## monoclinic ZrO2, F(O)–Cl(O), most stable configuration of each charge state
HSE06 results
remark: the supercell may bias an open shell's anisotropy; not checked against measurements
hydrostatic strain-induced shift in formation energy for charge state q = +1 at ΔV/V = -1.5%, with EF at the valence band maximum: 89 meV
hydrostatic strain-induced shift in formation energy for charge state q = +1 at ΔV/V = +1.5%, with EF at the valence band maximum: -135 meV
strain-induced shift in formation energy under -2% in-plane biaxial strain on (001), q = +1, EF = E_VBM: 412 meV
strain-induced shift in formation energy under +2% in-plane biaxial strain on (001), q = +1, EF = E_VBM: -416 meV
ΔEf (q = +1, EF = E_VBM) at -1% strain under uniaxial stress along [100]: -11 meV
ΔEf (q = +1, EF = E_VBM) at +1% strain under uniaxial stress along [100]: -5 meV

## rhombohedral Rh3In2S2 (R-3m, rhombohedral), at the r2SCAN equilibrium geometry
HSE06 results
average Fermi velocity: 5.03 ×10⁵ m/s

## gas-phase dissociative ionization e⁻ + SiHMe3 → SiHMe2 + CH3⁺ + 2 e⁻
PBE0-D3(BJ)//ωB97X-D3(BJ) results
remark: not checked against measurements
0 K thermochemical limit for the reaction: 13.73 eV

## β-Si3N4 (P63/m, hexagonal), C(i) defect, spin magnetic moments of 0 and 1 μB in charge states +2 and +1, respectively
r2SCAN results
remark: such barriers missed their lab check, and real ones can be far lower
Eb,p (classical, CC diagram, q = +1 before capture): 0.21 eV
Marcus barrier for hole capture in charge state +1: 0.17 eV

## amorphous oxide with a metal composition of In:Ga:Zn = 5:1:3, O atom (neighbours Ga at 1.81 Å (which has 4 O), Zn at 1.94 Å (4 O), In at 2.27 Å (5 O); 2.98 Å from the defect) at an O vacancy (charge +1; the missing O was bonded to 4 In; nearest metals In at 2.0 Å, In at 2.0 Å, In at 2.3 Å, In at 3.6 Å and In at 3.7 Å)
LAK on r2SCAN geometries results
remark: a learned potential made the glass; it may ionize in a larger cell; this form is never the stable one in HSE06
atomic s spin population ρs in the PAW sphere: 0.006 electrons
p spin population ρp inside the atom's PAW sphere: 0.045 electrons

## HfSiO4 (I41/amd), interstitial Mo
r2SCAN with HSE06 band edges results
remark: a lower state may be missing; less sure for a partly filled d or f shell; an unsure finite-size correction; the host's gap may be too narrow
transition level (+6/+5) above Ev: 0.82 eV
transition level (+6/+5) below Ec: 6.42 eV
transition level (+5/+3) above Ev: 2.06 eV
transition level (+5/+3) below Ec: 5.19 eV
triple donor level (+3/+2) above Ev: 2.96 eV
triple donor level (+3/+2) below Ec: 4.28 eV

## CsCl-type RhZn
LAK results
remark: not checked against measurements
total Fermi surface area, summed over both spins: 41.6 Å⁻²
average Fermi velocity: 8.09 ×10⁵ m/s
density of states at the Fermi level: 0.443 states/(eV atom)

## clean (100) surface of TiN, reaction [C2H5S]* + Ru(tmm)(CO)3 → [C2H5S]Ru(tmm)(CO)2* + CO (Ru(tmm)(CO)3 = tricarbonyl(trimethylenemethane)ruthenium) at a full inhibitor layer of ethanethiol (bound by EtSH → C2H5S* + ½ H2; 5.0 per nm²), simulation cell cross-section 1.78 nm²
r2SCAN+rVV10 results
remark: not checked against measurements; an unconfirmed saddle; other bonds change too
ETS relative to the separated reactants: 1.70 eV

## Si, O(i)–Au(Si), charge +1, Cs symmetry, local vibrational mode: the highest of 2, an asymmetric Si-O-Si stretch
HSE06 at r2SCAN's lattice results
vibrational wavenumber in the harmonic approximation using a cell with 64 sites and a single k point: 1076 cm-1

## near-interface Si dangling bond with one Ge and two Si back-bonds under HfO2/SiO2 on Si-strained Si0.75Ge0.25(001), 0.4 Å into the Si0.75Ge0.25 from interface 1, the upper (001) face of Si0.75Ge0.25 against SiO2, total charge +1, reaction: Si-H + H in a bond of the channel → bare Si + H2
r2SCAN results
remark: one path at one site in one model; the reactants have a lower arrangement; only H's modes are counted; the same calculation in HSE06 missed its lab check
ZPE correction to Ea,fwd with ordinary hydrogen (protium): -0.058 eV
change in forward barrier height due to zero-point energy, deuterated: -0.041 eV
ΔZPE‡_rev (H): -0.005 eV
ΔZPE of the reverse barrier with deuterium: -0.004 eV
ZPE correction to the reaction energy (H): -0.053 eV
difference in zero-point energy between products and reactants, with deuterium: -0.038 eV

## monoclinic InGaZnO4 (P2/m, monoclinic), V(Ga) defect, Ga and Zn ordered in rows, charge -2, spin 1/2, about Cs symmetry, nucleus: Zn with 4 O at 1.95 to 2.01 Å, 1.97 Å from the atom with the most spin, mean of 2 alike
PBEsol on HSE06 geometries results
remark: this charge is never the stable one; a lower, rearranged state exists; the state is in doubt; the sign means little, as η is near 1
quadrupole coupling constant of ⁶⁷Zn: 9.99 MHz

## gaseous Ru(allyl)(CO)⁻, singlet, anion of: (allyl)(carbonyl)ruthenium
PBE0-D3(BJ)//ωB97X-D3(BJ) results
remark: a ground state's spin is unsure
Eel(S = 1) − Eel(S = 0): 0.10 eV

## gaseous SnF(NH2)2, name: diamidofluorotin
ωB97X-D3(BJ) results
ZPE: 1.411 eV
harmonic frequency of the softest vibrational mode: 46 cm-1
highest harmonic frequency ω_max: 3635 cm-1

## pristine Cu(111), reaction [C4H9S]* + RuCp2 → C5H5* + [C4H9S]Ru(C5H5) (RuCp2 = bis(cyclopentadienyl)ruthenium) at a full inhibitor layer of butanethiol (bound by BuSH → C4H9S* + ½ H2; 6.1 per nm²), less one molecule per cell,, simulation cell cross-section 1.48 nm²
rev-vdW-DF2//r2SCAN+rVV10 results
remark: not checked against measurements; from a constrained structure, not a true saddle; the products lie above the transition state; the top may be a constrained point on the way into the layer
ETS relative to the separated reactants: 2.32 eV

## polar orthorhombic (Pca21) HfO2 with Ba on 3.12% of the cation sites and compensating vacancies on 1.56% of the O sites, Hf31BaO63 SQS supercell, one configuration, matched to the polar phase's (111) plane at -1% biaxial strain, own lowest-energy orientation
LDA results
remark: not checked against measurements
energy relative to the polar orthorhombic Pca2_1 film: 0.0 meV per formula unit

## bare m-HfO2(-111) surface, top Hf atom (originally bonded to 6 O) carrying 2 OCH3 (the surface has 2 H on its O atoms), 1.31 nm^2 surface supercell
r2SCAN+rVV10 results
Bader charge on Hf: 2.73 e
total ligand charge by Bader partitioning: -1.43 e
outward displacement of the Hf atom: -0.02 Å
shortest surface bond of the Hf atom: 2.02 Å
residual coordination number of the Hf atom to the surface: 5

## isolated system of one neutral beryllium atom and one neutral molybdenum atom, spin-polarized (unrestricted), lowest state found
scalar-relativistic r2SCAN results
number of spin-up minus spin-down electrons with the atoms 0.8 Å apart: 2
number of spin-up minus spin-down electrons with the atoms 0.9 Å apart: 2
number of spin-up minus spin-down electrons with the atoms 1 Å apart: 2
number of spin-up minus spin-down electrons with the atoms 1.1 Å apart: 2
number of spin-up minus spin-down electrons with the atoms 1.3 Å apart: 2
number of spin-up minus spin-down electrons with the atoms 1.4 Å apart: 2

## Cu65O35 in amorphous form, liquid-quenched, without atomic vibrations
LDA + Kubo-Greenwood on PBEsol geometries results
remark: the same calculation in r2SCAN missed its lab check on glasses; the true value may be far higher, owing to localization; a learned potential made the glass
residual resistivity: 602 μΩ cm

## the gas-phase reaction GeCl4(thf) → GeCl4 + THF, thf: tetrahydrofuran
PBE0-D3(BJ) results
remark: a ligand is only loosely held
r(Ge-O), leaving ligand, reactant geometry: 3.254 Å
total Mayer-Wiberg bond order to the leaving ligand: 0.00
net charge on the dissociating ligand in the undissociated reactant from Bader analysis: -0.01 e
bond snapping energy (electronic, unrelaxed fragments): 23 kJ mol⁻¹

## process NH2OH + Si(OH)3(OAl(OH)2(H2O)) → Al(OH)2(ONH2)(H2O) + Si(OH)4 in the aqueous phase, solutes in molecular (undissociated) form, 1 M in pure water, implicit solvation only
ωB97M-V/SMD//B3LYP-D4 results
remark: checked against only a few measurements
free energy of reaction ΔGr (T = 25 °C): -6.5 kJ mol⁻¹
electronic energy change of the reaction: -3.4 kJ mol⁻¹

## amorphous Ga-Zn-O with Ga:Zn = 1:5, O atom (bonded to 4 Zn; 3.06 Å from the defect) at an O vacancy holding one H (charge +1; as H on metal; the missing O was bonded to 4 Zn; nearest metals Zn at 1.7 Å, Zn at 2.1 Å, Zn at 2.8 Å, Zn at 3.2 Å and Zn at 3.6 Å)
r2SCAN results
remark: not checked against measurements; a learned potential made the glass; includes a lasting rearrangement of the glass; without the cell's charged background, about 0.2 eV higher per unit of positive charge; with the core hole its sign may differ
initial-state O 1s core-level binding energy shift relative to the O average in the defect-free film: 0.20 eV
initial-state oxygen 1s core-electron binding energy minus that of the same atom without the defect: 0.06 eV

## reaction RuCp2(g) + 10 O2(g) → Ru(s) + 10 CO2(g) + 5 H2(g)
ωB97M-V with measured sublimation enthalpies results
remark: this method missed its lab check
enthalpy of reaction at 298 K: -42.28 eV

## cubic Au (Fm-3m, cubic), unsupported (110) film with a thickness of 1.17 nm, made, 8-atomic-layer-thick film
r2SCAN results
remark: this method missed its lab check on elements' work functions
work function: 5.01 eV

## amorphous In-Ga-O with In:Ga = 2:1, O atom (bonded to 3 In and 1 Ga; 3.88 Å from the defect) at an O vacancy (charge +2; the missing O was bonded to 3 In and 1 Ga; nearest metals Ga at 2.1 Å, In at 2.4 Å, In at 2.6 Å, Ga at 3.2 Å and In at 3.3 Å)
HSE06 on r2SCAN geometries results
remark: such values missed their lab check; a learned potential made the glass
nuclear quadrupole coupling constant C_Q of ¹⁷O: -1.26 MHz

## formation of solid Rh and gaseous 9 CO2 + 37/6 H2 + 4/3 H2O from gas-phase Rh(CH2CHCH2)3 + 29/3 O2
ωB97M(2) with measured sublimation enthalpies results
remark: the same calculation in ωB97M-V missed its lab check
enthalpy of reaction at 298 K: -41.62 eV

## hydrogenated amorphous silicon carbide (SiC:H) with 42% H (modelled as Si40C44H60), one H2 molecule, at one cell's bottleneck, in a ring of 9 Si and 9 C atoms, centred 1.65 Å from the nearest atom of the undisturbed glass, closest contact H to H 1.85 Å, at the transition state
r2SCAN+rVV10 results
remark: the glass is a bond-switching model
QTAIM charge of the molecule: -0.03 e
bond distance within the molecule: 0.739 Å
Δr_max of the host atoms: 0.46 Å
strain energy of the glass network: 0.22 eV

## gas-phase reaction CH3C(CH2)NC(CH3)NC(CH3)CH3 → CH3C(CH2)NCCH3 + CH3C(CH3)N
ωB97M-V//PBE0-D3(BJ) results
remark: not checked against measurements
reaction enthalpy at 298 K: 334.8 kJ mol⁻¹

## aqueous oxidation of the Si-As bond of SiH2(OH)-AsH2 (a cluster model of arsenic-doped silicon) by H2O2, explicit solvation by 3 extra waters, 1 molar etchant, oxidation in more than one elementary step
ωB97M-V/C-PCM//B3LYP-D4 results
remark: this method missed its lab check; the change with temperature is unreliable
log10 of the Eyring rate constant per bond (s⁻¹) at 80 °C and 1 M etchant: -4.0

## pristine Pt(111) surface, reaction RuCp2 → Ru(C5H5)* + C5H5* (dissociative adsorption), periodic surface cell, 1.07 nm²
r2SCAN+rVV10 results
remark: its electronic state is in doubt
zero-point energy correction to the reaction energy from the separated reactants to the product: -0.04 eV

## removal of one neutral oxygen atom from ScOF⁺ in vacuum to leave ScF⁺
ωB97M-V//ωB97X-D3(BJ) results
remark: not checked against measurements; unsure, as CCSD(T) disagrees
ΔE of dissociation at 0 K: 3.76 eV

## gas-phase reaction NbMe5 + NH3 → NbMe4(NH2) + CH4
transition-state theory on PBE0-D3(BJ) results
remark: not checked against measurements; the barrier from the reactants' complex may be much higher
base-10 logarithm of the per-molecule reaction rate in s⁻¹ at 200 °C and p(co-reactant) = 100 Pa: -2.8
base-10 logarithm of the per-molecule reaction rate in s⁻¹ at 300 °C and p(co-reactant) = 100 Pa: -2.0
base-10 logarithm of the per-molecule reaction rate in s⁻¹ at 400 °C and p(co-reactant) = 100 Pa: -1.3

## H2S adsorbate on the (0001) surface of α-quartz SiO2 with a geminal silanol coverage of 9.7 per nm², 0.70 intact molecules per nm²
rev-vdW-DF2//r2SCAN+rVV10 results
remark: the same calculation in r2SCAN+rVV10 missed its lab check
binding energy to the surface (negative if bound): -0.21 eV